First-principles data

crystal; case; method; remark; result
O-vacancy defect in a-In-Ga-Zn-O of metal composition In:Ga:Zn = 4:1:1 (atomic); 174-atom supercell, sample 1; HSE06 (relaxed in HSE06); "a learned potential made the glass; not checked against measurements"; percolation barrier for migration, referenced to the deepest site, charge +2 1.37 eV
interstitial H in amorphous In-Ga-Zn oxide (In:Ga:Zn = 5:1:3); 168-atom sample no. 6; HSE06 hybrid DFT; "a learned potential made the glass; the activation energy is too high, to judge by measurements"; percolation barrier for migration, referenced to the deepest site, charge +1 1.52 eV
H interstitial in 2:1:3 (In:Ga:Zn) amorphous In-Ga-Zn oxide; averaged across samples; HSE06 hybrid DFT; "a learned potential made the glass; the activation energy is too high, to judge by measurements"; percolation barrier for migration, referenced to the deepest site, charge +1 1.37 eV
H interstitial in 2:1:1 (In:Ga:Zn) amorphous In-Ga-Zn oxide; 171-atom supercell, sample 2; HSE06 hybrid DFT; "a learned potential made the glass; the activation energy is too high, to judge by measurements"; percolation barrier for migration, referenced to the deepest site, charge +1 1.22 eV
O-vacancy defect in a-In-Ga-Zn-O of metal composition In:Ga:Zn = 1:3:2 (atomic); 168-atom supercell, sample 2; DD-PBE0; "a learned potential made the glass; not checked against measurements"; percolation barrier for migration, referenced to the deepest site, charge +2 2.02 eV
H interstitial in 2:1:2 (In:Ga:Zn) amorphous In-Ga-Zn oxide; 161-atom supercell, sample 3; HISS; "a learned potential made the glass; the activation energy is too high, to judge by measurements"; percolation barrier for migration, referenced to the deepest site, charge +1 1.13 eV
amorphous In2O3 containing an H_i defect; 180-atom supercell, sample 3; HSE06 hybrid DFT; "a learned potential made the glass; the activation energy is too high, to judge by measurements"; percolation barrier for migration, referenced to the deepest site, charge +1 1.41 eV
O-vacancy defect in a-In-Ga-Zn-O of metal composition In:Ga:Zn = 3:1:2 (atomic); 168-atom supercell, sample 2; HSE06 hybrid DFT; "a learned potential made the glass; not checked against measurements"; percolation barrier for migration, referenced to the deepest site, charge +2 1.44 eV
interstitial H in amorphous In-Ga-Zn oxide (In:Ga:Zn = 10:1:1); mean over samples; HISS; "a learned potential made the glass; the activation energy is too high, to judge by measurements"; percolation barrier for migration, referenced to the deepest site, charge +1 1.74 eV
O-vacancy defect in a-In-Ga-Zn-O of metal composition In:Ga:Zn = 1:4:1 (atomic); averaged across samples; HSE06 (relaxed in HSE06); "a learned potential made the glass; not checked against measurements"; percolation barrier for migration, referenced to the deepest site, charge +2 1.54 eV
interstitial hydrogen in amorphous indium zinc oxide (In:Zn = 1:3); 153-atom supercell, sample 5; HSE06 hybrid DFT; "a learned potential made the glass; the activation energy is too high, to judge by measurements; the highest saddle's energy is only estimated"; percolation barrier for migration, referenced to the deepest site, charge +1 1.45 eV
V_O in amorphous In-Zn-O (In:Zn = 1:2 at. ratio); 156-atom supercell, sample 6; r2SCAN meta-GGA; "a learned potential made the glass; not checked against measurements"; percolation barrier for migration, referenced to the deepest site, charge +2 1.23 eV
O-vacancy defect in a-In-Ga-Zn-O of metal composition In:Ga:Zn = 4:2:3 (atomic); 168-atom supercell, sample 2; HISS; "a learned potential made the glass; not checked against measurements"; percolation barrier for migration, referenced to the deepest site, charge +2 1.61 eV
missing oxygen atom in an amorphous InGaZnO4 network quenched at 3 K/ps; 168-atom supercell, sample 1; r2SCAN meta-GGA; "a learned potential made the glass; not checked against measurements"; percolation barrier for migration, referenced to the deepest site, charge +2 1.55 eV
V_O in amorphous In-Ga-O (In:Ga = 1:5 at. ratio); averaged across samples; HSE06 hybrid DFT; "a learned potential made the glass; not checked against measurements"; percolation barrier for migration, referenced to the deepest site, charge +2 1.57 eV
interstitial hydrogen in amorphous indium zinc oxide (In:Zn = 5:1); 174-atom supercell, sample 1; r2SCAN meta-GGA; "a learned potential made the glass; the activation energy is too high, to judge by measurements"; percolation barrier for migration, referenced to the deepest site, charge +1 1.16 eV
interstitial hydrogen in amorphous indium gallium oxide (In:Ga = 2:1); 180-atom supercell, sample 4; HSE06 hybrid DFT; "a learned potential made the glass; the activation energy is too high, to judge by measurements"; percolation barrier for migration, referenced to the deepest site, charge +1 1.28 eV
interstitial hydrogen in amorphous gallium zinc oxide (Ga:Zn = 5:1); 174-atom supercell, sample 2; HSE06 (relaxed in HSE06); "a learned potential made the glass; the activation energy is too high, to judge by measurements"; percolation barrier for migration, referenced to the deepest site, charge +1 0.94 eV
interstitial hydrogen in amorphous indium gallium oxide (In:Ga = 1:2); 180-atom supercell, sample 7; HSE06 hybrid DFT; "a learned potential made the glass; the activation energy is too high, to judge by measurements"; percolation barrier for migration, referenced to the deepest site, charge +1 1.32 eV
O-vacancy defect in a-In-Ga-Zn-O of metal composition In:Ga:Zn = 2:3:1 (atomic); 174-atom supercell, sample 3; HSE06 hybrid DFT; "a learned potential made the glass; not checked against measurements"; percolation barrier for migration, referenced to the deepest site, charge +2 1.51 eV
H interstitial in 2:2:1 (In:Ga:Zn) amorphous In-Ga-Zn oxide; 168-atom supercell, sample 1; HSE06 (relaxed in HSE06); "a learned potential made the glass; the activation energy is too high, to judge by measurements"; percolation barrier for migration, referenced to the deepest site, charge +1 1.38 eV
H interstitial in 1:1:4 (In:Ga:Zn) amorphous In-Ga-Zn oxide; 156-atom supercell, sample 4; DD-PBE0; "a learned potential made the glass; the activation energy is too high, to judge by measurements"; percolation barrier for migration, referenced to the deepest site, charge +1 1.19 eV
interstitial H in amorphous In-Ga-Zn oxide (In:Ga:Zn = 1:1:2); mean over samples; r2SCAN meta-GGA; "a learned potential made the glass; the activation energy is too high, to judge by measurements"; percolation barrier for migration, referenced to the deepest site, charge +1 1.21 eV
H interstitial in 5:1:6 (In:Ga:Zn) amorphous In-Ga-Zn oxide; averaged across samples; DD-PBE0; "a learned potential made the glass; the activation energy is too high, to judge by measurements"; percolation barrier for migration, referenced to the deepest site, charge +1 1.17 eV